Calculated properties

Formula	Symmetry	System	Method	Remark	Surface energy [J m-2]
Hf6Ni8Be15	Fm-3m	(111) surface, no spin	r2SCAN	-	2.4
KPbP	P63mc	(10-10) surface	r2SCAN+rVV10	-	0.6
CaCdSe2 (calcium cadmium selenide)	P-4m2	(001) facet	r2SCAN+rVV10	-	0.6
(101)-oriented BeIn2SiN4 surface	I-42m	-	r2SCAN	may be polar	1.9
Ba17PbCr12S36 (barium lead chromium sulfide)	C2	(11-1) facet	r2SCAN	may be polar	0.6
TaRh	P4/mmm	(112) surface	PBEsol	-	2.8
ThGe2	Cmmm	(041) surface	r2SCAN	-	1.1
SrSiO3	Pm-3m	(211) surface	r2SCAN	-	0.5
(010)-oriented trinickel boride surface	Pnma	non-spin-polarized	r2SCAN+rVV10	-	3.0
(100)-oriented intermetallic Sr2PdSn6 surface	Cmce	-	r2SCAN	-	0.8
(10-11)-oriented intermetallic Nb2W3Mo2 surface	R-3m	-	r2SCAN	-	3.3
(0001)-oriented rhombohedral bismuth ferrite surface	R3c	-	r2SCAN+rVV10	-	1.2